Computed values

a Si dangling bond back-bonded to three C atoms near the SiO2/4H-SiC(11-20) interface (0.8 Å into the 4H-SiC from interface 1) was studied in TASK (remark: one site in one model; shallow levels aren't counted), where its lowest-formation-energy charge state with the Fermi level at the valence band edge of 4H-SiC equals 1 e and its q(E_F = E_C), 4H-SiC equals -1 e.
a near-interface O vacancy in Al2O3/4H-SiC(0001) (3.4 Å into the amorphous Al2O3 from interface 1, the Si face, (0001), of 4H-SiC against Al2O3, at a site bonded to 3 Al) was studied in HISS (remark: one site in one model; shallow levels aren't counted; includes a wider rearrangement of the stack; a lower structure may be missing), where its lowest-formation-energy charge state with the Fermi level at the valence band edge of 4H-SiC equals 2 e and its q(E_F = E_C), 4H-SiC equals 0.00 e.